Calculated properties

## interstitial H near the Si(111)/Si$_{3}$N$_{4}$ interface, 0.1 Å deep in the amorphous Si$_{3}$N$_{4}$ measured from interface #2, number of bonds: 1 to N for charge +1 e, 1 to Si for charge -1 e
HSE06 results
remark: one site in one model; this method missed its lab check; includes rebonding
vertical level above valence band of Si (charge 0 to -1): 1.27 eV
relaxation energy after the vertical transition (charge 0 to -1): 0.60 eV
mass-weighted displacement ΔQ between the charge states (0/-1): 3.6 amu^½ Å